{"formula": "Zr1.25Ti3.75Ge3", "sg": "P63/mcm, No. 193", "case": "random substitutional alloy", "xc": "r2SCAN meta-GGA", "formation energy [eV per atom]": -0.8}
{"formula": "Zr0.767Nb0.233C", "sg": "Fm-3m, No. 225", "case": "random substitutional alloy", "xc": "r2SCAN meta-GGA", "formation energy [eV per atom]": -0.9}
{"formula": "Cr0.5Co1.5B", "sg": "I4/mcm, No. 140", "case": "random substitutional alloy", "xc": "r2SCAN meta-GGA", "formation energy [eV per atom]": -0.2}
{"formula": "LaSc0.375In0.625O3", "sg": "Pnma, No. 62", "case": "random substitutional alloy", "xc": "r2SCAN meta-GGA", "formation energy [eV per atom]": -3.2}
{"formula": "BaV3O8", "sg": "P21/m", "xc": "r²SCAN+U", "formation energy [eV per atom]": -2.7}
{"formula": "YV0.5P0.5O4", "sg": "I41/amd", "case": "random alloy", "xc": "r2SCAN meta-GGA", "formation energy [eV per atom]": -3.3}
{"formula": "Nb0.238Ta0.762Te2", "sg": "C2/m, No. 12", "case": "random substitutional alloy", "xc": "r²SCAN+rVV10", "formation energy [eV per atom]": -0.5}
{"formula": "GdCo3", "sg": "R-3m", "xc": "r2SCAN meta-GGA", "formation energy [eV per atom]": -0.1}
{"formula": "Cu0.875Mg0.125WO4", "sg": "P2/c, No. 13", "case": "random substitutional alloy", "xc": "r2SCAN meta-GGA", "remark": "The cell didn't keep the structure that is given, since it was strained by 7%, so its values are those of a distorted form", "formation energy [eV per atom]": -1.9}
{"formula": "Zr0.5Y0.5B2", "sg": "P6/mmm, No. 191", "case": "random substitutional alloy", "xc": "r2SCAN meta-GGA", "formation energy [eV per atom]": -0.8}
{"formula": "MgSi0.5Ge0.5As2", "sg": "I-42d, No. 122", "case": "random substitutional alloy", "xc": "r2SCAN meta-GGA", "formation energy [eV per atom]": -0.4}
{"formula": "AlP0.364Sb0.636", "sg": "F-43m, No. 216", "case": "random substitutional alloy", "xc": "r²SCAN+rVV10", "formation energy [eV per atom]": -0.4}
{"formula": "barium hexafluoridoplatinate(IV)", "sg": "R-3m, No. 166", "xc": "r2SCAN meta-GGA", "formation energy [eV per atom]": -2.7}
{"formula": "zinc hexafluorostannate", "sg": "R-3, No. 148", "xc": "r2SCAN meta-GGA", "formation energy [eV per atom]": -2.7}
{"formula": "FeNb4S8", "sg": "P63/mmc", "xc": "r2SCAN meta-GGA", "formation energy [eV per atom]": -1.2}
{"formula": "high-pressure clinoenstatite (magnesium metasilicate)", "sg": "C2/c, No. 15", "expt.": "MgSiO3 (enstatite, Pbca): formation enthalpy -1546.8 kJ/mol (298 K)", "xc": "r2SCAN meta-GGA", "formation energy [eV per atom]": -3.1}
{"formula": "barium zinc nitride (Ba2ZnN2)", "sg": "I4/mmm, No. 139", "xc": "r2SCAN meta-GGA", "formation energy [eV per atom]": -0.6}
{"formula": "Ta0.267Hf0.733C", "sg": "Fm-3m, No. 225", "case": "random substitutional alloy", "xc": "r2SCAN meta-GGA", "formation energy [eV per atom]": -1.0}
{"formula": "NiZn0.238Sc0.762Sb", "sg": "F-43m", "case": "random alloy", "xc": "r2SCAN meta-GGA", "formation energy [eV per atom]": -0.8}
{"formula": "niobium palladium phosphide (Nb5Pd4P4)", "sg": "I4/m, No. 87", "xc": "r2SCAN meta-GGA", "formation energy [eV per atom]": -0.8}
{"formula": "Mg2CdO3", "sg": "P-3m1", "xc": "r2SCAN meta-GGA", "formation energy [eV per atom]": -2.3}
{"formula": "Mn0.5Pb0.5Se", "sg": "Fm-3m, No. 225", "case": "random substitutional alloy", "xc": "r²SCAN+rVV10", "formation energy [eV per atom]": -0.7}
{"formula": "Ti2Al0.5In0.5C", "sg": "P63/mmc", "case": "random alloy", "xc": "r2SCAN meta-GGA", "formation energy [eV per atom]": -0.8}
{"formula": "GaP0.967N0.033", "sg": "P63mc", "case": "random alloy", "xc": "r2SCAN meta-GGA", "formation energy [eV per atom]": -0.5}
{"formula": "CdSi0.625Ge0.375P2", "sg": "I-42d, No. 122", "case": "random substitutional alloy", "xc": "r2SCAN meta-GGA", "formation energy [eV per atom]": -0.2}
{"formula": "ordered PbZr0.5Ti0.5O3", "sg": "P4mm, No. 99", "xc": "r2SCAN meta-GGA", "formation energy [eV per atom]": -2.6}
{"formula": "Ir0.75V0.25O2", "sg": "P42/mnm, No. 136", "case": "random substitutional alloy", "xc": "r²SCAN+U", "formation energy [eV per atom]": -1.4}
{"formula": "Dy0.25Sc0.75AlO3", "sg": "Pnma, No. 62", "case": "random substitutional alloy", "xc": "r2SCAN meta-GGA", "formation energy [eV per atom]": -3.6}
{"formula": "indium(II) oxide", "sg": "I4/mmm, No. 139", "xc": "r2SCAN meta-GGA", "formation energy [eV per atom]": -1.5}
{"formula": "cubic rhenium(VI) oxide", "sg": "Pm-3m, No. 221", "expt.": "formation enthalpy -147 kcal/mol (298 K)", "xc": "r2SCAN meta-GGA", "formation energy [eV per atom]": -1.8}
{"formula": "hafnium telluride (HfTe)", "sg": "P4/nmm, No. 129", "xc": "r²SCAN+rVV10", "formation energy [eV per atom]": -0.8}
{"formula": "barium manganese tetrafluoride", "sg": "Cmc21, No. 36", "xc": "r²SCAN+U", "formation energy [eV per atom]": -3.6}